| Crystal | Symmetry | Case | Functional | Result |
|---|---|---|---|---|
| trigonal GaAlNAs | P3m1, trigonal | under biaxial strain of -1.6% in the (0001) plane | PBEsol | strain normal to the (0001) plane 0.800 % |
| monoclinic TiRu$_3$O$_8$ | P2/m, monoclinic | - | PBEsol | lattice constant a 4.525 Å; lattice constant b 3.051 Å; lattice constant c 8.990 Å; density 6.409 g/cm³; mean distance to the nearest neighbour 1.942 Å; β of the conventional cell 90.01 ° |
| Sc3In2N5 | I4/mmm | +1.5% biaxial strain in the (001) plane | PBE | energy relative to the unstrained cell 5.257 meV/atom; mean in-plane stress, positive in tension 4.465 GPa |
| monoclinic YSc$_3$Al$_2$N$_6$ | C2, monoclinic | - | PBE | electron effective mass 0.32 m_e |
| monoclinic Hf$_4$Zr$_2$C$_3$N$_3$ | Cm, monoclinic | under biaxial strain of +2.4% in the (010) plane | PBE | longest distance from Zr to its first shell of neighbours 2.453 Å; strain normal to the (010) plane -1.204 % |
| rhombohedral SnAl$_2$SiO$_6$ | R3, rhombohedral | - | PBEsol | electron effective mass 0.69 m_e |
| monoclinic Y$_2$TaNbO$_8$ | C2, monoclinic | -0.75% axial strain in the [001] direction | PBEsol | lattice constant a 6.945 Å; lattice constant b 10.93 Å; lattice constant c 5.009 Å; density 6.661 g/cm³; mean distance to the nearest neighbour 1.956 Å; shortest distance from O to its first shell of neighbours 1.850 Å |
| CTe3Se | Cm | - | rev-vdW-DF2 | volume 26 Å³/atom |
| trigonal TiSi$_7$C$_8$ | P3m1, trigonal | - | PBE0 | calculated band gap 2.2 eV |
| TiNbV2N4 | P3m1 | -4.5% biaxial strain in the (0001) plane, other dimensions held | WC | density of states within about 0.2 eV of the Fermi level 0.442 states/eV per atom |
| orthorhombic Hf$_2$SiN$_4$ | Imma, orthorhombic | - | MACE-MPA-0 (machine-learned potential) | shear modulus (Hill average) 94.49 GPa; Young's modulus (Hill average) 246.0 GPa; Poisson's ratio (Hill average) 0.302; longitudinal speed of sound in a polycrystal 6.087 km/s; transverse speed of sound in a polycrystal 3.243 km/s; elastic Debye temperature 475.9 K |
| Cu2GaAlO4 | P-3m1 | on the lattice of Cu2InAlO4 | SevenNet-0 (machine-learned potential) | shear modulus (Hill average) 45.53 GPa; Young's modulus (Hill average) 119.2 GPa; elastic constant C11 136.9 GPa; elastic constant C12 67.50 GPa; elastic constant C13 57.06 GPa; elastic constant C33 373.0 GPa |